Computed values

Calculations on a Zn atom (bonded to 4 O at 1.95 to 2.09 Å) (the lower in coupling of 2 such) in a-GaZnO (Ga:Zn = 1:5) (pristine, quenched model 6) with r²SCAN with semicore states (remark: such values missed their lab check; a learned potential made the glass) yield a ⁶⁷Zn quadrupolar coupling constant C_Q of 36.6 MHz.
Calculations on a Zn atom (bonded to 3 O; to 4 O without the defect; 3.00 Å from the defect) at an O vacancy (charge +2; the missing O was bonded to 2 In and 2 Zn; nearest metals Zn at 2.3 Å, Zn at 2.3 Å, In at 2.7 Å, In at 3.0 Å and Zn at 3.0 Å) in a-InZnO (In:Zn = 1:2) with LAK on r²SCAN geometries (remark: such values missed their lab check; a learned potential made the glass) yield a ⁶⁷Zn quadrupolar coupling constant C_Q of 51.7 MHz.
With r2SCAN meta-GGA, we obtain for a Zn atom (bonded to 4 O; 3.74 Å from the defect) at an O vacancy with one H 4.0 Å away (charge -1; as H on metal; the missing O was bonded to 2 Ga and 2 Zn; the metals nearest to the vacant site are Ga at 1.3 Å, Zn at 1.8 Å, Zn at 2.1 Å, Zn at 3.2 Å and Zn at 3.4 Å) in a-GaZnO (Ga:Zn = 1:1) (remark: such values missed their lab check; a learned potential made the glass; metals trap two of the electrons) a ⁶⁷Zn quadrupolar coupling constant C_Q of 16.0 MHz and a quadrupole asymmetry parameter η of 0.69.
With r²SCAN with semicore states, we obtain for a Zn atom (bonded to 4 O at 1.94 to 2.15 Å) in a-InZnO (In:Zn = 1:5) (pristine, quenched model 5) (remark: such values missed their lab check; a learned potential made the glass) a ⁶⁷Zn quadrupolar coupling constant C_Q of -27.1 MHz.
With r2SCAN meta-GGA, we obtain for a Zn atom (neighbours O at 1.92, 2.01 and 2.02 Å; H at 1.60 Å; nearest metal Zn at 2.80 Å; 1.6 Å from the defect) at interstitial H (charge -1; as H on metal; nearest metals Zn at 1.6 Å, Zn at 1.7 Å, Ga at 2.7 Å, Zn at 3.0 Å and Ga at 3.5 Å) in a-GaZnO (Ga:Zn = 1:2) (remark: such values missed their lab check; a learned potential made the glass; usually not the lowest form at this charge; includes a lasting rearrangement of the glass) a ⁶⁷Zn quadrupolar coupling constant C_Q of -17.7 MHz and a quadrupole asymmetry parameter η of 0.29.
Calculations on a Zn atom (bonded to 5 O; to 4 O without the defect; 2.48 Å from the defect) at interstitial H (charge +1; as a hydroxyl; nearest metals Zn at 2.5 Å, In at 2.8 Å, In at 2.9 Å, In at 3.0 Å and In at 3.0 Å) in In-Ga-Zn oxide (amorphous, 10:1:1 metal atomic ratio) with HSE06 on r²SCAN geometries (remark: such values missed their lab check; a learned potential made the glass; the structure isn't a minimum in HSE06; includes a lasting rearrangement of the glass; the sign means little, as η is near 1) yield a ⁶⁷Zn quadrupolar coupling constant C_Q of -17.5 MHz.
With LAK on r²SCAN geometries, we obtain for a Zn atom (bonded to 3 O; to 4 O without the defect; 1.85 Å from the defect) at an O vacancy with one H 2.3 Å away (charge -1; as H on metal; the missing O was bonded to 1 In and 3 Zn; the metals nearest to the vacant site are In at 1.5 Å, Zn at 1.7 Å, Zn at 1.9 Å, Zn at 2.4 Å and Zn at 3.4 Å) in a-InZnO (In:Zn = 1:1) (remark: such values missed their lab check; a learned potential made the glass; it may ionize in a larger cell; metals trap two of the electrons, and in HSE06 such forms are almost never as stable as charge +1) a ⁶⁷Zn quadrupolar coupling constant C_Q of 21.6 MHz.
Calculations on a Zn atom (bonded to 5 O; 3.71 Å from the defect) at an O vacancy (charge 0; the missing O was bonded to 2 Ga and 1 Zn; nearest metals Ga at 1.4 Å, Ga at 1.6 Å, Zn at 2.4 Å, Ga at 3.1 Å and Ga at 3.3 Å) in a-GaZnO (Ga:Zn = 2:1) with r2SCAN meta-GGA (remark: such values missed their lab check; a learned potential made the glass) yield a ⁶⁷Zn quadrupolar coupling constant C_Q of 22.7 MHz and a quadrupole asymmetry parameter η of 0.49.
Calculations on a Zn atom (bonded to 4 O; 3.44 Å from the defect) at interstitial H (charge -1; as H on metal; nearest metals In at 1.9 Å, In at 2.0 Å, In at 2.9 Å, Zn at 3.1 Å and Zn at 3.4 Å) in a-InZnO (In:Zn = 5:1) with LAK on r²SCAN geometries (remark: such values missed their lab check; a learned potential made the glass; usually not the lowest form at this charge) yield a ⁶⁷Zn quadrupolar coupling constant C_Q of -21.5 MHz.
Calculations on a Zn atom (bonded to 4 O at 1.91 to 1.96 Å) in amorphous In-Ga-Zn oxide (In:Ga:Zn = 3:1:1) (defect-free, quenched sample 6) with r²SCAN with semicore states (remark: such values missed their lab check; a learned potential made the glass) yield a ⁶⁷Zn quadrupolar coupling constant C_Q of -13.4 MHz.
With r2SCAN meta-GGA, we obtain for a Zn atom (bonded to 4 O; 3.23 Å from the defect) at interstitial H (charge -1; as H on metal; nearest metals Zn at 1.6 Å, Zn at 1.7 Å, Zn at 2.8 Å, Zn at 2.8 Å and Ga at 2.9 Å) in In-Ga-Zn oxide (amorphous, 1:3:6 metal atomic ratio) (remark: such values missed their lab check; a learned potential made the glass; usually not the lowest form at this charge; includes a lasting rearrangement of the glass) a ⁶⁷Zn quadrupolar coupling constant C_Q of 33.2 MHz and a quadrupole asymmetry parameter η of 0.54.
With r2SCAN meta-GGA, we obtain for a Zn atom (bonded to 4 O; to 5 O without the defect; 2.40 Å from the defect) at an O vacancy (charge +2; the missing O was bonded to 1 In, 1 Ga and 2 Zn; nearest metals Zn at 2.2 Å, Ga at 2.3 Å, Zn at 2.4 Å, In at 2.6 Å and Zn at 3.4 Å) in amorphous In-Ga-Zn oxide (In:Ga:Zn = 2:1:3) (remark: such values missed their lab check; a learned potential made the glass) a ⁶⁷Zn quadrupolar coupling constant C_Q of 35.5 MHz and a quadrupole asymmetry parameter η of 0.51.
Calculations on a Zn atom (bonded to 4 O at 1.90 to 2.05 Å) in In-Ga-Zn oxide (amorphous, 2:1:2 metal atomic ratio) (pristine, quenched model 7) with LAK on r²SCAN geometries (remark: such values missed their lab check; a learned potential made the glass; the sign means little, as η is near 1) yield a ⁶⁷Zn quadrupolar coupling constant C_Q of -19.5 MHz.
With r²SCAN with semicore states, we obtain for a Zn atom (bonded to 4 O at 1.96 to 2.12 Å) in In-Ga-Zn oxide (amorphous, 2:3:1 metal atomic ratio) (pristine, quenched model 7) (remark: such values missed their lab check; a learned potential made the glass; the sign means little, as η is near 1) a ⁶⁷Zn quadrupolar coupling constant C_Q of 27.2 MHz.
Calculations on a Zn atom (neighbours O at 1.85, 1.93, 2.03 and 2.15 Å; nearest metal Ga at 2.71 Å; 2.89 Å from the defect) at interstitial H (charge +1; as a hydroxyl; nearest metals In at 2.7 Å, Zn at 2.9 Å, In at 3.0 Å, Zn at 3.0 Å and In at 3.0 Å) in In-Ga-Zn oxide (amorphous, 2:2:1 metal atomic ratio) with r2SCAN meta-GGA (remark: such values missed their lab check; a learned potential made the glass; includes a lasting rearrangement of the glass) yield a ⁶⁷Zn quadrupolar coupling constant C_Q of -33.2 MHz and a quadrupole asymmetry parameter η of 0.58.
Calculations on a Zn atom (bonded to 4 O; 2.81 Å from the defect) at an O vacancy (charge +2; the missing O was bonded to 2 In and 2 Zn; nearest metals Zn at 2.1 Å, In at 2.2 Å, In at 2.6 Å, Zn at 2.8 Å and Zn at 3.1 Å) in amorphous In-Ga-Zn oxide (In:Ga:Zn = 5:1:6) with r2SCAN meta-GGA (remark: such values missed their lab check; a learned potential made the glass) yield a ⁶⁷Zn quadrupolar coupling constant C_Q of 44.2 MHz and a quadrupole asymmetry parameter η of 0.48.
Calculations on a Zn atom (bonded to 4 O; to 5 O without the defect; 3.76 Å from the defect) at interstitial H (charge -1; as H on metal; nearest metals Zn at 1.6 Å, Zn at 1.7 Å, Zn at 2.0 Å, Zn at 2.6 Å and Zn at 3.4 Å) in a-InZnO (In:Zn = 1:3) with HSE06 on r²SCAN geometries (remark: such values missed their lab check; a learned potential made the glass; usually not the lowest form at this charge) yield a ⁶⁷Zn quadrupolar coupling constant C_Q of -19.6 MHz.
With r2SCAN meta-GGA, we obtain for a Zn atom (bonded to 5 O; 3.63 Å from the defect) at an O vacancy (charge 0; the missing O was bonded to 1 In, 1 Ga and 1 Zn; nearest metals Ga at 1.4 Å, Zn at 1.6 Å, In at 2.1 Å, Zn at 3.3 Å and Zn at 3.4 Å) in amorphous In-Ga-Zn oxide (In:Ga:Zn = 5:1:3) (remark: such values missed their lab check; a learned potential made the glass) a ⁶⁷Zn quadrupolar coupling constant C_Q of 22.4 MHz and a quadrupole asymmetry parameter η of 0.63.
With r²SCAN with semicore states, we obtain for a Zn atom (bonded to 5 O at 1.94 to 2.35 Å) in In-Ga-Zn oxide (amorphous, 1:2:1 metal atomic ratio) (pristine, quenched model 8) (remark: such values missed their lab check; a learned potential made the glass) a ⁶⁷Zn quadrupolar coupling constant C_Q of 25.5 MHz.
Calculations on a Zn atom (bonded to 4 O; 3.18 Å from the defect) at interstitial H (charge +1; as a hydroxyl; nearest metals Ga at 2.5 Å, Zn at 2.6 Å, Ga at 2.7 Å, In at 2.7 Å and In at 2.8 Å) in In-Ga-Zn oxide (amorphous, 1:1:2 metal atomic ratio) with LAK on r²SCAN geometries (remark: such values missed their lab check; a learned potential made the glass; includes a lasting rearrangement of the glass) yield a ⁶⁷Zn quadrupolar coupling constant C_Q of 28.3 MHz.
With HSE06 on r²SCAN geometries, we obtain for a Zn atom (bonded to 4 O and 1 H; to 4 O without the defect; 1.72 Å from the defect) at an O vacancy with one H 2.4 Å away (charge -1; as H on metal; the missing O was bonded to 3 Ga; the metals nearest to the vacant site are Ga at 1.5 Å, Ga at 1.7 Å, Ga at 2.1 Å, Ga at 3.1 Å and Zn at 3.4 Å) in a-GaZnO (Ga:Zn = 5:1) (remark: such values missed their lab check; a learned potential made the glass; metals trap two of the electrons) a ⁶⁷Zn quadrupolar coupling constant C_Q of 17.6 MHz.
With r2SCAN meta-GGA, we obtain for a Zn atom (bonded to 6 O; to 5 O without the defect; 2.62 Å from the defect) at interstitial H (charge -1; as a hydroxyl; nearest metals Zn at 2.4 Å, Zn at 2.5 Å, Zn at 2.5 Å, Zn at 2.6 Å and In at 3.0 Å) in a-InZnO (In:Zn = 2:1) (remark: such values missed their lab check; a learned potential made the glass; it may ionize in a larger cell; metals trap two of the electrons, and in HSE06 such forms are almost never as stable as charge +1) a ⁶⁷Zn quadrupolar coupling constant C_Q of -15.1 MHz and a quadrupole asymmetry parameter η of 0.53.
Calculations on a Zn atom (bonded to 4 O; 3.60 Å from the defect) at an O vacancy holding one H (charge -1; as H on metal; the missing O was bonded to 3 Ga; nearest metals Ga at 1.7 Å, Ga at 2.0 Å, Ga at 2.2 Å, Ga at 3.0 Å and Zn at 3.3 Å) in amorphous InGaZnO4 cooled from the melt at 3 K/ps with LAK on r²SCAN geometries (remark: such values missed their lab check; a learned potential made the glass; metals trap two of the electrons, and in HSE06 such forms are almost never as stable as charge +1) yield a ⁶⁷Zn quadrupolar coupling constant C_Q of 29.2 MHz.
With LAK on r²SCAN geometries, we obtain for a Zn atom (bonded to 4 O; 3.59 Å from the defect) at an O vacancy with one H 4.4 Å away (charge -1; as H on metal; the missing O was bonded to 3 In; the metals nearest to the vacant site are In at 1.5 Å, In at 2.2 Å, Ga at 2.5 Å, In at 2.7 Å and In at 3.5 Å) in In-Ga-Zn oxide (amorphous, 3:1:2 metal atomic ratio) (remark: such values missed their lab check; a learned potential made the glass; it may ionize in a larger cell; metals trap two of the electrons, and in HSE06 such forms are almost never as stable as charge +1; includes a lasting rearrangement of the glass) a ⁶⁷Zn quadrupolar coupling constant C_Q of 15.3 MHz.